Crystal  System  Theory  Result
otherwise hydrogen-terminated Si(001) 2x1 surface with non-rebonded SB-type steps  reaction AsH2C(CH3)3(g) → AsHC(CH3)3* + H* (dissociative adsorption) at two neighbouring atoms of a step's edge (bare Si and bare Si), surface supercell of 4.73 nm²  r²SCAN+rVV10  zero-point energy correction to the activation energy from the adsorbed state -0.06 eV; zero-point energy correction to the transition-state energy relative to the separated reactants -0.03 eV; zero-point vibrational contribution to ΔE_ads in the pre-reaction state 0.03 eV; difference in zero-point energy between the product and the separated reactants (product minus reactants) 0.02 eV
otherwise clean Si(001)-2×1  reaction H* + H* → H2(g) (recombinative desorption) at neighbouring atoms of two dimers in one row (Si-H and Sn-H), 2.36 nm² cell  r²SCAN+rVV10  ZPE correction to the barrier -0.10 eV
(100) germanium with a 2×1 dimer reconstruction and every dimer atom singly H-terminated  etch step (*Ge)2(*GeH)GeH + HF(g) + H2O(g) → (*Ge)2(*GeH)GeF + H2(g) + H2O(g) (HF replacing H, with H2O as the proton's relay), in-plane cell area of 1.28 nm²  r²SCAN+rVV10  ZPE correction to the activation energy from the adsorbed state -0.10 eV; ZPE correction to the transition-state energy relative to the separated reactants 0.06 eV; ΔE_ZPE (coadsorption of both molecules, before reaction) 0.16 eV; vibrational zero-point energy of the separated products relative to that of the separated reactants -0.12 eV
otherwise H-covered 4H-SiC(000-1)  reaction SiHCl3(g) → SiCl3* + H* (dissociative adsorption) at two neighbouring top atoms (bare C and bare C), 0.98 nm² cell  r²SCAN+rVV10  zero-point energy correction to the activation energy from the adsorbed state -0.08 eV; zero-point energy correction to the transition-state energy relative to the separated reactants -0.07 eV; zero-point vibrational contribution to ΔE_ads in the pre-reaction state 0.01 eV; difference in zero-point energy between the product and the separated reactants (product minus reactants) 0.11 eV